orthorhombic Zr4GeN2 (space group Cmcm) | r2SCAN meta-GGA | Fermi-level DOS projected onto Zr 4d orbitals (per eV per Zr atom) 0.60 | Fermi-level DOS projected onto Ge 4s orbitals (per eV per Ge atom) 0.009 | Fermi-level DOS projected onto Ge 4p orbitals (per eV per Ge atom) 0.091 | Fermi-level DOS projected onto N 2p orbitals (per eV per N atom) 0.080
rhombohedral platinum gallium boride (Pt3GaB) (space group R32) | r2SCAN meta-GGA | Fermi-level DOS projected onto Pt 5d orbitals (per eV per Pt atom) 0.18 | Fermi-level DOS projected onto Ga 4s orbitals (per eV per Ga atom) 0.036 | Fermi-level DOS projected onto Ga 4p orbitals (per eV per Ga atom) 0.21 | Fermi-level DOS projected onto B 2p orbitals (per eV per B atom) 0.22
orthorhombic Er-Mn compound ErMn2 (space group Cmcm) | r2SCAN meta-GGA | Fermi-level DOS projected onto Er 5d orbitals (per eV per Er atom) 0.73 | Fermi-level DOS projected onto Mn 3d orbitals (per eV per Mn atom) 0.52
rhombohedral calcium molybdenum telluride (CaMo6Te8) (space group R-3) | r2SCAN+rVV10 | Fermi-level DOS projected onto Ca 3d orbitals (per eV per Ca atom) 0.11 | Fermi-level DOS projected onto Mo 4d orbitals (per eV per Mo atom) 0.63 | Fermi-level DOS projected onto Te 5s orbitals (per eV per Te atom) 0.011 | Fermi-level DOS projected onto Te 5p orbitals (per eV per Te atom) 0.33
trigonal Mg-Pd-Cu-Ga compound MgPd2CuGa2 (space group P-3m1) | r2SCAN meta-GGA | Fermi-level DOS projected onto Pd 4d orbitals (per eV per Pd atom) 0.19 | Fermi-level DOS projected onto Cu 3d orbitals (per eV per Cu atom) 0.089 | Fermi-level DOS projected onto Ga 4s orbitals (per eV per Ga atom) 0.084 | Fermi-level DOS projected onto Ga 4p orbitals (per eV per Ga atom) 0.37
orthorhombic Sc-Mn-Cu compound Sc6MnCu5 (space group Immm) | r2SCAN meta-GGA | Fermi-level DOS projected onto Sc 3d orbitals (per eV per Sc atom) 0.74 | Fermi-level DOS projected onto Mn 3d orbitals (per eV per Mn atom) 0.46 | Fermi-level DOS projected onto Cu 3d orbitals (per eV per Cu atom) 0.11
trigonal Ca-Sc-Cu compound CaSc3Cu8 (space group P3m1) | r2SCAN meta-GGA | Fermi-level DOS projected onto Ca 3d orbitals (per eV per Ca atom) 0.51 | Fermi-level DOS projected onto Sc 3d orbitals (per eV per Sc atom) 1.10 | Fermi-level DOS projected onto Cu 3d orbitals (per eV per Cu atom) 0.13
orthorhombic HfGeSi (space group Cmcm) | r2SCAN meta-GGA | Fermi-level DOS projected onto Hf 5d orbitals (per eV per Hf atom) 0.35 | Fermi-level DOS projected onto Ge 4s orbitals (per eV per Ge atom) 0.008 | Fermi-level DOS projected onto Ge 4p orbitals (per eV per Ge atom) 0.12 | Fermi-level DOS projected onto Si 3p orbitals (per eV per Si atom) 0.15
Sc2VGaN (space group P4/mmm) | r2SCAN meta-GGA | Fermi-level DOS projected onto Sc 3d orbitals (per eV per Sc atom) 0.52 | Fermi-level DOS projected onto V 3d orbitals (per eV per V atom) 0.97 | Fermi-level DOS projected onto Ga 4s orbitals (per eV per Ga atom) 0.009 | Fermi-level DOS projected onto Ga 4p orbitals (per eV per Ga atom) 0.14 | Fermi-level DOS projected onto N 2p orbitals (per eV per N atom) 0.052
tetragonal Mn-Rh-Cu compound MnRh6Cu (space group P4/mmm) | r2SCAN meta-GGA | Fermi-level DOS projected onto Mn 3d orbitals (per eV per Mn atom) 0.71 | Fermi-level DOS projected onto Rh 4d orbitals (per eV per Rh atom) 1.48 | Fermi-level DOS projected onto Cu 3d orbitals (per eV per Cu atom) 0.47
La2NiIr3As4 (space group P-4m2) | r2SCAN meta-GGA | Fermi-level DOS projected onto La 5d orbitals (per eV per La atom) 0.40 | Fermi-level DOS projected onto La 4f orbitals (per eV per La atom) 0.095 | Fermi-level DOS projected onto Ni 3d orbitals (per eV per Ni atom) 1.00 | Fermi-level DOS projected onto Ir 5d orbitals (per eV per Ir atom) 0.47 | Fermi-level DOS projected onto As 4s orbitals (per eV per As atom) 0.042 | Fermi-level DOS projected onto As 4p orbitals (per eV per As atom) 0.25
TiFeZn (space group I4mm) | r2SCAN meta-GGA | Fermi-level DOS projected onto Ti 3d orbitals (per eV per Ti atom) 0.70 | Fermi-level DOS projected onto Fe 3d orbitals (per eV per Fe atom) 1.02 | Fermi-level DOS projected onto Zn 3d orbitals (per eV per Zn atom) 0.017
tetragonal Ta-Ir-Pd compound Ta2IrPd (space group P4/mmm) | r2SCAN meta-GGA | Fermi-level DOS projected onto Ta 5d orbitals (per eV per Ta atom) 0.92 | Fermi-level DOS projected onto Ir 5d orbitals (per eV per Ir atom) 0.33 | Fermi-level DOS projected onto Pd 4d orbitals (per eV per Pd atom) 0.20
orthorhombic Sr-Ni-Au compound Sr2NiAu (space group Amm2) | r2SCAN meta-GGA | Fermi-level DOS projected onto Sr 4d orbitals (per eV per Sr atom) 0.35 | Fermi-level DOS projected onto Ni 3d orbitals (per eV per Ni atom) 0.45 | Fermi-level DOS projected onto Au 5d orbitals (per eV per Au atom) 0.048
monoclinic barium copper antimonide (Ba3Cu2Sb4) (space group C2/m) | r2SCAN+rVV10 | Fermi-level DOS projected onto Ba 5d orbitals (per eV per Ba atom) 0.27 | Fermi-level DOS projected onto Cu 3d orbitals (per eV per Cu atom) 0.20 | Fermi-level DOS projected onto Sb 5s orbitals (per eV per Sb atom) 0.019 | Fermi-level DOS projected onto Sb 5p orbitals (per eV per Sb atom) 0.59
hexagonal Sc-Ir-Al compound Sc2IrAl3 (space group P6_3/mmc) | r2SCAN meta-GGA | Fermi-level DOS projected onto Sc 3d orbitals (per eV per Sc atom) 0.42 | Fermi-level DOS projected onto Ir 5d orbitals (per eV per Ir atom) 0.16 | Fermi-level DOS projected onto Al 3p orbitals (per eV per Al atom) 0.091